According to RPBE, Mg diffusion along the coincidence interface between Cu (111) and the O-terminated (0001) face of α-quartz SiO2 (matched at 4:1 surface cells, rotated by 0°, SiO2 strained by 2.8% and 2.8%) (remark: the same calculation in r2SCAN missed its lab check; an idealized interface) has a migration energy of the Mg–vacancy pair on Cu sites along [-101] of 2.28 eV, a migration energy of the Mg–vacancy pair on Cu sites along [1-21] of 2.28 eV and an E_m of the Mg interstitial/interstitialcy along [-101] of 1.00 eV.